Calculated properties

| formula | symmetry | system | functional | result |
|---|---|---|---|---|
| MgPd5 | #65 | external pressure of 3 GPa | PET-OMat-S (machine-learned potential) | lowest zone-center optical phonon frequency (negative if imaginary) 117.7 cm^-1 |
| ordered Ca0.25Sr0.75S | #123 | -1.5% biaxial strain parallel to (100) | HSE06 | computed energy gap 3.33 eV |